At the r2SCAN shifted to the HSE06 gap level, the lead palladium fluoride PbPdF₄ (space group I4/mcm) shows an ordinary index no at 589 nm (E ⊥ c) of 1.80 and an index of refraction for c-polarized light (589 nm) of 1.86.

According to r2SCAN+rVV10, AgTe₂Se (space group R3m) has an unscreened intraband plasma energy of 6.39 eV, a lowest bare plasma energy over all polarisations of 6.02 eV, a position of the lowest plasmon resonance of 6.44 eV, a localized surface plasmon resonance quality factor −ε1/ε2 at 633 nm of 1.4, a solar energy absorption of an opaque layer of 20 % and a VLT (10 nm film) of 16 %.

According to r²SCAN, Ba(NH2)2 (space group I41/amd) has an average electron effective mass of 0.50 mₑ.

According to r2SCAN+U+rVV10, BeCrSnF6 (space group P1) has a net spin moment of 0.44 μB/atom.

According to r²SCAN, PrAsS (space group Pnma) has an interband imaginary permittivity ε″ at 0.5 eV of 13, an interband imaginary permittivity ε″ at 0.75 eV of 12, an interband imaginary permittivity ε″ at 1 eV of 13, an interband imaginary permittivity ε″ at 1.25 eV of 12, an interband imaginary permittivity ε″ at 1.5 eV of 11 and an interband imaginary permittivity ε″ at 2 eV of 11.

According to r²SCAN, CoPt₅Cu₄ intermetallic (space group P4/mmm) has a number of electrons in occupied 3d states per Co atom of 7.6, a DOS-weighted average of E − EF over occupied Co 3d states of -2.80 eV, a number of electrons in occupied 5d states per Pt atom of 9.1, a DOS-weighted average of E − EF over occupied Pt 5d states of -3.17 eV, a number of electrons in occupied 3d states per Cu atom of 9.7 and a DOS-weighted average of E − EF over occupied Cu 3d states of -2.37 eV.

According to r²SCAN, the tantalum aluminum germanide Ta₆AlGe (space group Pm3̄) has an E_form of -0.18 eV atom⁻¹.

At the r²SCAN level, CaYAu₄ intermetallic (space group Amm2) shows a Re(ε) at 633 nm of -4.8 and an optical dielectric constant (imaginary part, 633 nm) of 18.